Computed values

Formula; Symmetry; Functional; Result
KLiRuCl6; P-31c; r2SCAN+rVV10; magnetisation 0.10 T
V5MoFe4; P4/mmm; r2SCAN; "magnetisation 0.27 T; spin polarisation at Fermi level 10 %"
CsNaPuO3; P21/m; r2SCAN; magnetisation 0.39 T
Cs2CaPuI6; Fm-3m; r2SCAN+rVV10; magnetisation 0.15 T